Simulation summary

Q: What does r2SCAN, with a core hole give for Ta3Al2C (P4132) (element: Ta)?
A: The site-averaged tantalum 4f7/2 XPS binding energy calculated with a core hole is 22.68 eV and the span of 4f7/2 XPS binding energies over all tantalum sites is 0.00 eV.